K4SiGeP4 (I222, no. 23) | HSE06 | calculated smallest direct gap: 2.293 eV
CdAs2 (I4_122, no. 98), uniaxial [001] strain of +0.8% | r2SCAN | volume: 25.5 Å³ per atom
InAl2Co4Ge (Pmmm, no. 47) | HSE06 | calculated band gap: 0.00 eV
MoZrS4 (Pmmn, no. 59), uniaxial [100] strain of +1.2% | HSE06+D3(BJ) | volume: 18.8 Å³ per atom
CaCsBr2Cl (Cmmm, no. 65) | TASK | mean electron mass: 0.80 electron masses
In4Te3S (Pm, no. 6) | r2SCAN (remark: doubtful: it relaxed to a cell whose proportions differ from the given one's by over 8%) | volume: 31.6 Å³ per atom
Cd3SeTe2 (P6_3mc, no. 186) | SOGGA | energy of formation: -0.37 eV per atom
InZnAg2 (R3m, no. 160) | r2SCAN | resistivity times mean free path, ρλ (in the basal plane): 9.956 10⁻¹⁶ Ω m² | resistivity times mean free path, ρλ (along c): 11.77 10⁻¹⁶ Ω m²
Mo3RuCN (Imm2, no. 44) | SevenNet-0 (machine-learned potential) | lowest optical phonon at the zone centre (negative if imaginary): -59.07 cm⁻¹
PdAgSrSi2 (I-4m2, no. 119) | PBEsol | resistivity at 300 K: 15.5 μΩ cm
LaPt2Ge2 (I4/mmm) | HSE06 | calculated band gap: 0.00 eV [measured: LaPt2Ge2 (P21/c): band gap = 0 eV (a metal, no gap)]
AuPt (P4/nmm, no. 129) | SG4 | energy of formation: 0.03 eV per atom
InRh2Fe (P4/mmm, no. 123), under an applied pressure of 12 GPa | HSE06 | calculated band gap: 0.00 eV
Bi2Sn2ZrTi (P4mm, no. 99) | vdW-DF3-opt1 | density of states within about 0.2 eV of the Fermi level: 0.540 states/eV per atom
Ag3Pt (Pm-3m, no. 221), (111)-plane biaxial strain: +2% | PET-OMAD-S (machine-learned potential) | lowest optical phonon at the zone centre (negative if imaginary): 107.3 cm⁻¹
ZrLi2K2Se4 (C2/m, no. 12) | PBEsol (remark: doubtful) | hole mass (harmonic mean over directions): 0.513 m_e